First-principles data

1. (0001) face of bare cobalt, ordered monolayer of the amine C10H6F17N (R-NH2 → RNH2*, R = 1H,1H,2H,2H-perfluorodecyl), surface density 3.17 molecules per nm², 1 in each cell: rev-vdW-DF2 (remark: not checked against measurements; uncertain by about 0.2 μB) FM slab spin moment difference, coated minus uncoated -0.3 μB per molecule
2. bare Ni(111), ordered monolayer of the thiol C11H22S (R-SH → RS* + ½ H2, R = undec-10-enyl), 4.81 molecules per nm², 1 per cell: rev-vdW-DF2 (remark: not checked against measurements; uncertain by about 0.2 μB) FM slab spin moment difference, coated minus uncoated -0.5 μB per molecule